Calculated properties

optB88-vdW//PBE0-D3(BJ) run on gas-phase reaction Al(N(CH3)2)2(CH3O) → Al(N(CH3)2)(CH3O) + N(CH3)2 (remark: not checked against measurements) finished: reaction enthalpy at 298 K = 352.4 kJ/mol
r²SCAN+rVV10//PBE0-D3(BJ) run on gas-phase reaction cyclo[C(CH3)(SiI3)CHCHCHCH] → cyclo[C(CH3)(SiI2)CHCHCHCH] + I (remark: not checked against measurements) finished: reaction enthalpy at 298 K = 273.0 kJ/mol
PBE0-D3(BJ)//ωB97X-D3(BJ) run on the gas-phase abstraction SiH2Cl2 + H → SiH2Cl + HCl finished: reaction enthalpy at 298 K = 30.3 kJ/mol
PW6B95-D3(BJ)//ωB97X-D3(BJ) run on exchange reaction SiH2Cl2(g) + SiH2I2(g) → SiHCl2I(g) + SiH3I(g) (remark: not checked against measurements) finished: reaction enthalpy at 298 K = 1.6 kJ/mol
ωB97M-V//PBE0-D3(BJ) run on gas-phase reaction AlCl2(NHtBu) → AlCl2(NH2) + Me2C=CH2 (remark: not checked against measurements) finished: reaction enthalpy at 298 K = 58.4 kJ/mol, Gibbs energy of reaction at 298 K and 1 bar = 4 kJ/mol, Gibbs energy of reaction at 500 K and 1 bar = -35 kJ/mol, Gibbs energy of reaction at 700 K and 1 bar = -74 kJ/mol
ωB97M-V//PBE0-D3(BJ) run on the gas-phase reaction SiH(NMe2)3 → Si(NMe2)2 + HNMe2 (remark: not checked against measurements) finished: reaction enthalpy at 298 K = 195.1 kJ/mol, Gibbs energy of reaction at 298 K and 1 bar = 144 kJ/mol, Gibbs energy of reaction at 500 K and 1 bar = 107 kJ/mol, Gibbs energy of reaction at 700 K and 1 bar = 70 kJ/mol
r²SCAN-D4//ωB97X-D3(BJ) run on gas-phase reaction Si(CH3)3(OCH3) + cyclo[CH2SiH2CH2SiH2] → Si(CH3)3(CH2SiH2CH2SiH2OCH3), second reactant: a molecular model of a carbosilane ring of two Si; surface modeled: a low-k organosilicate (remark: not checked against measurements) finished: reaction enthalpy at 298 K = -83.6 kJ/mol
PBE0-D3(BJ) run on gas-phase reaction Ge2H6 + H2O → GeH2(GeH3)(OH) + H2 (remark: not checked against measurements) finished: reaction enthalpy at 298 K = 5.7 kJ/mol, reaction entropy at 298 K and 1 bar = -5 J/(mol K)
ωB97M-V//PBE0-D3(BJ) run on the gas-phase reaction LaEt3 + H2O → LaEt2(OH) + C2H6 (remark: not checked against measurements) finished: reaction enthalpy at 298 K = -193.5 kJ/mol, Gibbs energy of reaction at 298 K and 1 bar = -199 kJ/mol, Gibbs energy of reaction at 500 K and 1 bar = -204 kJ/mol, Gibbs energy of reaction at 700 K and 1 bar = -208 kJ/mol
ωB97M(2)//PBE0-D3(BJ) run on the gas-phase reaction Ta(OMe)5 + H2S → Ta(OMe)4(SH) + MeOH (remark: not checked against measurements) finished: reaction enthalpy at 298 K = 19.3 kJ/mol
ωB97M(2)//PBE0-D3(BJ) run on gas-phase reaction CoI2 → CoI + I (remark: not checked against measurements; spin-orbit coupling is treated only roughly) finished: reaction enthalpy at 298 K = 275.4 kJ/mol
PW6B95-D3(BJ)//ωB97X-D3(BJ) run on the gas-phase protolysis Rh(CH2CHCH2)3 + H2O2 → Rh(CH2CHCH2)2(OOH) + CH3CHCH2 (remark: the same calculation in ωB97M-V missed its lab check on transition metals' reaction enthalpies) finished: reaction enthalpy at 298 K = 28.1 kJ/mol
r²SCAN-D4//ωB97X-D3(BJ) run on gas-phase reaction HfI4 + SiCl(OSiH3)3 → HfClI3 + SiI(OSiH3)3, second reactant: a molecular model of a chloride; surface modeled: silica (remark: not checked against measurements) finished: reaction enthalpy at 298 K = 5.9 kJ/mol
r²SCAN-D4//PBE0-D3(BJ) run on gas-phase reaction Al(C2H5)2(dmap) → Al(CH3NCH2CH(CH3)O)(C2H5)2 + CH3, dmap: 1-dimethylamino-2-propoxide (remark: not checked against measurements) finished: reaction enthalpy at 298 K = 275.2 kJ/mol
r²SCAN-D4//ωB97X-D3(BJ) run on gas-phase abstraction reaction of O atoms with SiHCl3 to give SiCl3 and OH finished: reaction enthalpy at 298 K = -70.0 kJ/mol
CCSD(T)//PBE0-D3(BJ) run on gas-phase reaction AlH2(dmap) → AlH2(CH3NCH2CH(CH3)O) + CH3, dmap: 1-dimethylamino-2-propoxide (remark: not checked against measurements) finished: reaction enthalpy at 298 K = 331.3 kJ/mol
optB88-vdW//PBE0-D3(BJ) run on gas-phase reaction Ru(MeCp)2 → Ru(cyclo[C(CH2)CHCHCHCH])(MeCp) + H (remark: not checked against measurements) finished: reaction enthalpy at 298 K = 367.8 kJ/mol
r²SCAN-D4//PBE0-D3(BJ) run on gas-phase reaction Pt(MeCp)Me3 + H2 → Pt(MeCp)HMe2 + CH4 (remark: not checked against measurements) finished: reaction enthalpy at 298 K = -70.1 kJ/mol
PBE0-D3(BJ)//ωB97X-D3(BJ) run on gas-phase abstraction Ni(tmeda)Cl2 + CH3 → Ni(CH3N(CH3)CH2CHN(CH3)CH3)Cl2 + CH4, tmeda: tetramethylethylenediamine (remark: the same calculation in ωB97M-V missed its lab check on transition metals' reaction enthalpies; spin-contaminated) finished: reaction enthalpy at 298 K = -77.6 kJ/mol
PBE0-D3(BJ) run on gas-phase reaction AlH2(SiMe3) → AlH + SiHMe3 (remark: not checked against measurements) finished: reaction enthalpy at 298 K = 109.4 kJ/mol, reaction entropy at 298 K and 1 bar = 112 J/(mol K)
ωB97M(2)//PBE0-D3(BJ) run on gas-phase reaction SiH3(OiPr) → SiH2 + iPrOH (remark: not checked against measurements) finished: reaction enthalpy at 298 K = 314.5 kJ/mol
ωB97M(2)//PBE0-D3(BJ) run on gas-phase reaction SiI3N(CH3)2 → SiI3NCH3 + CH3 (remark: not checked against measurements; a structure keeps a stray imaginary mode) finished: reaction enthalpy at 298 K = 367.2 kJ/mol
CCSD(T)//ωB97X-D3(BJ) run on the gas-phase ligand exchange MoOCl3 + SiH(CH3)3 → MoH(O)Cl2 + SiCl(CH3)3 (remark: not checked against measurements) finished: reaction enthalpy at 298 K = -28.4 kJ/mol
PBE0-D3(BJ)//ωB97X-D3(BJ) run on gas-phase ligand exchange Cu(iPr-amd) + AlH3 → CuH + AlH2(iPr-amd), iPr-amd: N,N'-diisopropylacetamidinate (remark: not checked against measurements) finished: reaction enthalpy at 298 K = -153.6 kJ/mol
PBE0-D3(BJ)//ωB97X-D3(BJ) run on gas-phase reaction MoO2Br2 + SiH(NH2)3 → MoH(O)2Br + SiBr(NH2)3, second reactant: a molecular model of a hydride on nitride; surface modeled: silicon nitride (remark: not checked against measurements) finished: reaction enthalpy at 298 K = 25.8 kJ/mol
PBE0-D3(BJ)//ωB97X-D3(BJ) run on reaction Ir(acac) + HCl → IrH(acac)Cl in the gas phase, acac: acetylacetonate (remark: the same calculation in ωB97M-V missed its lab check on transition metals' reaction enthalpies) finished: reaction enthalpy at 298 K = -248.9 kJ/mol
CCSD(T)//ωB97X-D3(BJ) run on gas-phase reaction HN(CH3)2 + cyclo[CH2SiH2CH2SiH2] → CH3N(CH3)SiH2CH2SiH2CH3, second reactant: a molecular model of a carbosilane ring of two Si; surface modeled: a low-k organosilicate (remark: not checked against measurements) finished: reaction enthalpy at 298 K = -136.5 kJ/mol
PBE0-D3(BJ) run on gas-phase reaction Sc(OEt)3 + H2O → Sc(OH)(OEt)2 + EtOH (remark: not checked against measurements) finished: reaction enthalpy at 298 K = 10.1 kJ/mol, reaction entropy at 298 K and 1 bar = 24 J/(mol K)
r²SCAN-D4//PBE0-D3(BJ) run on gas-phase reaction CH3CH(CH3)OH → CH3CHCH2 + H2O (remark: not checked against measurements) finished: reaction enthalpy at 298 K = 61.2 kJ/mol
CCSD(T)//PBE0-D3(BJ) run on gas-phase reaction Sn(OMe)4 + H2S → Sn(OMe)3(SH) + MeOH (remark: not checked against measurements) finished: reaction enthalpy at 298 K = -37.3 kJ/mol
r²SCAN-D4//PBE0-D3(BJ) run on gas-phase reaction Mo(EtCp)2H2 + H2 → Mo(EtCp)H3 + EtCpH (remark: not checked against measurements; a ground state's spin is unsure) finished: reaction enthalpy at 298 K = 313.8 kJ/mol
r²SCAN-D4//ωB97X-D3(BJ) run on gas-phase oxidative addition Ru(C2H5)Cp(CO) + CH3OH → RuH(C2H5)(CH3O)Cp(CO) (remark: the same calculation in ωB97M-V missed its lab check on transition metals' reaction enthalpies; a species has a lower, rearranged form) finished: reaction enthalpy at 298 K = 29.8 kJ/mol